A two-dimensional crystal of Se1 Sn2 Te1 was studied in DFT-HSE06, where its calculated band gap equals 0.85 eV.
Within DFT-r2SCAN, Bi2 Ca1 Sn2 (R-3m, rhombohedral) (-1% biaxial strain in the (10-10) plane) is found to have a calculated band gap of 0.00 eV.
Gd6 O12 U1 (R-3, rhombohedral) was studied in TASK, where its calculated band gap equals 1.91 eV.
Ba2 Cd1 O6 Se1 (Fm-3m, cubic) was studied in r2SCANh, where its calculated band gap equals 1.48 eV.
SnC2N2Se2 (P-1) (at 2 GPa) was studied in GW (G0W0 from r2SCAN), where its calculated band gap equals 3.30 eV.
Within DFT-PBEsol, PtCu3 (P4/nmm) (-1.2% biaxial strain in the (001) plane) is found to have a calculated band gap of 0.00 eV. Experiment gives unstrained PtCu3 (disordered fcc (A1), Fm-3m) a band gap of 0 eV (metallic, no gap).
Ag3 Cu3 Sn2 (Pmmm, orthorhombic) was studied in DFT-HSE06, where its calculated band gap equals 0.00 eV.
Within DFT-HSE06, Cr1 O8 Rb1 Se2 (P-3, trigonal) is found to have a calculated band gap of 4.76 eV.
Cu3 Mg2 O6 Sb1 (R-3c, rhombohedral) (-0.8% biaxial strain in the (10-10) plane) was studied in DFT-HSE06, where its calculated band gap equals 2.57 eV.
Within ωB97X, Cd4 S1 Se2 Te1 (P-4m2, tetragonal) is found to have a calculated band gap of 5.68 eV.
Within rVV10, C<sub>12</sub>H<sub>16</sub>NiO<sub>2</sub>Se<sub>8</sub> (P-1, triclinic) (on the lattice of C12H16NiO2S8) is found to have a calculated band gap of 0.30 eV.
Mg1 Pb2 Sc2 (P4/mbm, tetragonal) was studied in DFT-r2SCAN, where its calculated band gap equals 0.00 eV.
C<sub>6</sub>H<sub>12</sub>Cl<sub>2</sub>HgN<sub>4</sub>O<sub>3</sub> (P-1, triclinic) was studied in DFT (LDA), where its calculated band gap equals 2.71 eV.
Within DFT-r2SCAN, Nb4Ga3 (I4/mmm) is found to have a calculated band gap of 0.00 eV.
Within HSE06+D3, Cl7 In1 Se1 (P1, triclinic) (at 3 GPa) is found to have a calculated band gap of 4.17 eV.
Within DFT-HSE06, Nb10Pb7 (P-31m) (-2.4% biaxial strain in the (0001) plane) is found to have a calculated band gap of 0.00 eV.